bixbyite In2O3 (space group Ia-3), vacancy on In's site, S6-symmetric In site, charge -3, no free-carrier scattering, 1e20 defects/cm³, 300 K, relaxation-time approximation
functional: HSE06 (partly with r2SCAN force constants) + T-matrix and Boltzmann transport
remark: the same calculation in r2SCAN missed its lab check on dopants that give free carriers; the defect's scattering is probably a little low; a lower structure may have been missed; this charge state may not be the stable one
phonon frequency at 50% cumulative lattice thermal conductivity: 1.2 THz
phonon MFP Λ at κ_cum/κ_L = 50%: 140 nm

pristine am-InGaZnO4 surface, surface Zn atom (bonded to 3 O, and to N of the adsorbate; 1.7 Å below the adsorbate-free surface's top heavy atom) beside intact adsorbed aniline, surface concentration Γ = 0.86 nm⁻²
functional: HSE06 ΔSCF on r2SCAN+rVV10 geometries
remark: its lab check passed, but had no case like this; one small patch, and a learned potential made the glass; its calibration, in a metal, may not carry over
binding energy E_b of the zinc 2p3/2 level with respect to the vacuum level of the surface without adsorbates (calibrated to one measured line): 1027.57 eV